Computed values

1. (110) brownmillerite-type dicalcium aluminate surface: r2SCAN meta-GGA (remark: may be polar) γ_surf 2.32 J m-2
2. 2,4,6-trichloro-1,3,5-triazine (C3N3Cl3) (C2/c), (50-1)-oriented surface: r²SCAN+D4 γ_surf 0.14 J m-2
3. (201) Ge1 Ni2 P1 surface (Pbcm), non-spin-polarized: r2SCAN meta-GGA γ_surf 1.34 J m-2
4. (11-23) Cd1 Ga4 Sb4 Se1 surface (R3m): r²SCAN+rVV10 γ_surf 0.76 J m-2
5. (100) γ-C2S surface (Pnma): r²SCAN+rVV10 γ_surf 1.21 J m-2
6. (10-11) Bi3 O6 Sc1 surface (R-3): r2SCAN meta-GGA γ_surf 0.48 J m-2
7. (0001) Fe4 Mn1 Ti1 surface (P-3m1): r2SCAN meta-GGA γ_surf 2.39 J m-2
8. magnesium zirconate (MgZrO3) (R-3), (20-25)-oriented surface: r2SCAN meta-GGA γ_surf 1.30 J m-2
9. HfAsTe (Immm), (011) surface: r²SCAN+rVV10 γ_surf 0.57 J m-2
10. (100) Au2 Sc2 Sn1 surface (P4/mbm): r2SCAN meta-GGA γ_surf 1.19 J m-2
11. (100) foordite tin niobate surface: r2SCAN meta-GGA γ_surf 0.43 J m-2
12. Ba3SnN (P63/mmc), (10-10) surface: r²SCAN+rVV10 γ_surf 0.48 J m-2
13. MgZr3Zn4 (I4/mmm), (001) surface: r2SCAN meta-GGA γ_surf 1.59 J m-2
14. In2BiAs (I-42d), (001) surface: r2SCAN meta-GGA γ_surf 0.52 J m-2
15. (310) Ge4 Pd2 Th3 surface (C2/m): r2SCAN meta-GGA γ_surf 1.14 J m-2
16. (11-1) arsenopyrite-type RuSbTe surface: r2SCAN meta-GGA γ_surf 1.15 J m-2
17. (0001) Ba3 Mn1 N3 surface (P63/m): r2SCAN meta-GGA γ_surf 0.49 J m-2
18. (110) CsNa3P4O12·4H2O surface (Imm2): r²SCAN+rVV10 γ_surf 0.41 J m-2
19. (001) Au3 Ni1 Sc4 surface (P4/mmm), non-spin-polarized: r2SCAN meta-GGA γ_surf 1.51 J m-2
20. holmium oxytelluride (Ho2O2Te) (I4/mmm), (103)-oriented surface: r2SCAN meta-GGA γ_surf 0.84 J m-2
21. (010) As3 Ca1 Rh5 surface (Cmcm): r2SCAN meta-GGA (remark: perhaps lowered by a distortion) γ_surf 1.22 J m-2
22. (311) full-Heusler Fe2TiSi surface, non-spin-polarized: r2SCAN meta-GGA γ_surf 3.68 J m-2
23. (1-10) C1 F5 N1 S2 surface (P-1): r²SCAN+rVV10 γ_surf 0.10 J m-2
24. Ti2SnO6 (C2/m), (110) surface: r2SCAN meta-GGA γ_surf 0.87 J m-2
25. Cd3SiO5 (P-43m), (111) surface: r2SCAN meta-GGA (remark: may be polar) γ_surf 0.92 J m-2
26. (110) orthorhombic Pt3Si surface: r2SCAN meta-GGA γ_surf 1.62 J m-2
27. (110) Ca1 Ga3 Ru2 surface (Cmcm): r2SCAN meta-GGA γ_surf 1.42 J m-2
28. SrNi2GeAs (I4mm), (001) surface, no spin: DFT (PBEsol) γ_surf 1.06 J m-2
29. (111) Hf1 P2 S6 surface (Fdd2): r2SCAN meta-GGA (remark: may be polar) γ_surf 0.17 J m-2
30. ZrRhSn (P-62c), (10-11) surface: r2SCAN meta-GGA γ_surf 1.54 J m-2
31. BWO (Bi2WO6) (C2/m), (40-1)-oriented surface: r2SCAN meta-GGA γ_surf 0.62 J m-2
32. (11-21) H6 Li1 Rb2 Ru1 surface (P-3m1): r2SCAN meta-GGA (remark: may be polar) γ_surf 0.32 J m-2